First-principles data

Calculations on hydroxylated β-Ga2O3(010) (terminal OH: 5.8 nm⁻², bridging OH: 5.8 nm⁻²) after 5.8 OH → Cl substitutions per nm² (periodic surface cell, 1.37 nm² in area) with rev-vdW-DF2//r2SCAN+rVV10 yield a shift of the vacuum level from the unmodified surface, relative to the potential deep in the slab of 1.29 eV.
Calculations on the silicon (111) surface, fully hydrogen-terminated with one H per top Si atom, after adsorbing 1.7 H per nm² (periodic surface cell, 1.15 nm² in area) with rev-vdW-DF2//r2SCAN+rVV10 (remark: a rebuilt layer, which a real surface needn't reach; r2SCAN+rVV10 missed its lab check on level shifts) yield a shift of the vacuum level from the unmodified surface, relative to the potential deep in the slab of 0.13 eV.
With rev-vdW-DF2//r2SCAN+rVV10, we obtain for diamond(100) slab with F surface coverage of 4.0 atoms per square nanometre, built from the bare (2×1) surface with symmetric dimers (periodic surface cell, 1.01 nm² in area) (remark: r2SCAN+rVV10 missed its lab check on level shifts; r2SCAN+rVV10's magnetism here may be an artefact) a shift of the vacuum level from the unmodified surface, relative to the potential deep in the slab of 0.47 eV.
With RPBE//r2SCAN+rVV10, we obtain for AlN(10-10), with one NH2 on each top Al and one H on each top N, after replacing 2.2 NH2 per nm² by F (0.93 nm² cell) a shift of the vacuum level from the unmodified surface, relative to the potential deep in the slab of 0.58 eV.
Calculations on initially bare InP(110), after adsorbing 12.2 F per nm² (1.47 nm² cell) with RPBE//r2SCAN+rVV10 (remark: a rebuilt layer, which a real surface needn't reach; r2SCAN+rVV10 missed its lab check on level shifts) yield a shift of the vacuum level from the unmodified surface, relative to the potential deep in the slab of 0.85 eV.
Calculations on F-substituted β-Si3N4(0001) (6.0 F/nm² and 6.0 NH/nm² before substitution, 2.0 N/nm² removed, 3 F added per N removed) (periodic surface cell, 1.50 nm² in area) with rev-vdW-DF2//r2SCAN+rVV10 (remark: a rebuilt layer, which a real surface needn't reach) yield a shift of the vacuum level from the unmodified surface, relative to the potential deep in the slab of 0.54 eV.
With HSE06//r2SCAN+rVV10, we obtain for fluorinated rutile SnO2(110), with 4.7 terminal F and 4.7 bridging F per nm², after replacing 2.3 O per nm² by 2 F each (1.29 nm² cell) (remark: a rebuilt layer, which a real surface needn't reach; sensitive to the slab's thickness) a shift of the vacuum level from the unmodified surface, relative to the potential deep in the slab of 0.36 eV.
With HSE06//r2SCAN+rVV10, we obtain for a rearranged form of amorphous InGaZnO4 with OH, after adsorbing 0.9 HCl per nm² (1.16 nm² cell) (remark: a rebuilt layer, which a real surface needn't reach; one patch of a glass that a learned potential made) a shift of the vacuum level from the unmodified surface, relative to the potential deep in the slab of 0.48 eV.
Calculations on H/Ge(100), coverage 3.1 H nm⁻², adsorbed on the clean p(2×2) buckled-dimer reconstruction (periodic surface cell, 1.28 nm² in area) with rev-vdW-DF2//r2SCAN+rVV10 (remark: r2SCAN+rVV10 missed its lab check on level shifts) yield a shift of the vacuum level from the unmodified surface, relative to the potential deep in the slab of 0.01 eV.
Calculations on a rearranged configuration of clean monoclinic HfO2(001) after HCl adsorption at 11.4 molecules/nm² (periodic surface cell, 1.05 nm² in area) with r2SCAN+rVV10 (remark: a rebuilt layer, which a real surface needn't reach) yield a shift of the vacuum level from the unmodified surface, relative to the potential deep in the slab of 0.30 eV.
Calculations on initially bare amorphous Al2O3, after replacing 0.9 O per nm² by 2 Cl each (1.11 nm² cell) with RPBE//r2SCAN+rVV10 (remark: a rebuilt layer, which a real surface needn't reach; one patch of a glass that a learned potential made) yield a shift of the vacuum level from the unmodified surface, relative to the potential deep in the slab of 0.66 eV.
With HSE06//r2SCAN+rVV10, we obtain for MgO(111) pre-hydroxylated to 13.1 bridging OH per nm², with 2.2 HF per nm² subsequently adsorbed (periodic surface cell, 0.92 nm² in area) (remark: a rebuilt layer, which a real surface needn't reach) a shift of the vacuum level from the unmodified surface, relative to the potential deep in the slab of 1.32 eV.
With rev-vdW-DF2//r2SCAN+rVV10, we obtain for HCl-adsorbed rutile TiO2(110) (surface density 7.8 HCl nm⁻², no preadsorbed species) (periodic surface cell, 1.15 nm² in area) (remark: a rebuilt layer, which a real surface needn't reach; sensitive to the slab's thickness) a shift of the vacuum level from the unmodified surface, relative to the potential deep in the slab of 1.19 eV.
With rev-vdW-DF2//r2SCAN+rVV10, we obtain for a rearranged form of amorphous SiO2 with F, after adsorbing 1.4 HF per nm² (1.45 nm² cell) (remark: a rebuilt layer, which a real surface needn't reach; one patch of a glass that a learned potential made) a shift of the vacuum level from the unmodified surface, relative to the potential deep in the slab of -0.06 eV.
With HSE06//r2SCAN+rVV10, we obtain for HF-covered GaN(10-10) (4.1 HF/nm², initially bare) (periodic surface cell, 0.99 nm² in area) a shift of the vacuum level from the unmodified surface, relative to the potential deep in the slab of 1.57 eV.
With HSE06//r2SCAN+rVV10, we obtain for hydroxylated m-ZrO2 (-111) surface, bridging OH density 4.5 nm⁻², following replacement of 3.0 OH nm⁻² by Br (periodic surface cell, 1.33 nm² in area) a shift of the vacuum level from the unmodified surface, relative to the potential deep in the slab of 1.26 eV.